| crystal | symmetry | system | theory | remark | result | experiment |
|---|---|---|---|---|---|---|
| tetragonal Ti2Co | I4/mmm | - | OFR2 | - | calculated band gap 0.00 eV | Ti2Co (Fd-3m): band gap 0 eV (a metal, no gap) |
| BaTiO3 | R-3 | - | SOGGA | - | minimum optical phonon frequency ω_min at the Γ point (imaginary modes negative) 111.1 cm⁻¹; average electronic part of the relative permittivity 5.012; orientationally averaged refractive index in the long-wavelength limit 2.239; birefringence Δn (ne − no) -0.143 | BaTiO3 (P4mm): electronic permittivity 5.76 (square of refractive index); BaTiO3 (cubic): refractive index 2.42 (single crystal, above 130 C); BaTiO3 (tetragonal, P4mm): size of the birefringence 0.072 (single crystal, at 546.1 nm) |
| cubic CrC | Fm-3m | under biaxial strain of +1.6% in the (110) plane | DFT (LDA) | - | magnetic moment per atom 0.00 μ_B/atom | - |
| hexagonal KLuO2 | P63/mmc | sheared by +6.75% between the [1-100] and [11-20] axes | AM05 | - | calculated minimum direct band gap 3.571 eV | - |
| tetragonal Ti2Cu4Ni2B | I4/mmm | - | DFT-HSE06 | - | DOS within ~0.2 eV of EF 0.711 states/eV per atom | - |
| HfZrIn | P4/nmm | -3.6% biaxial strain in the (110) plane | DFT-PBEsol | without LO-TO splitting | highest phonon wavenumber at q = 0 (without LO–TO splitting) 226 cm⁻¹ | - |
| orthorhombic ordered Mg0.5Zn0.5O | Pmmn | under biaxial strain of +1% in the (100) plane | DFT-PBEsol | without LO-TO splitting | highest phonon wavenumber at q = 0 (without LO–TO splitting) 522 cm⁻¹ | - |
| B8 MgO | - | - | B1WC | - | calculated band gap 4.54 eV | MgO (rock salt, Fm-3m): band gap 7.7 eV |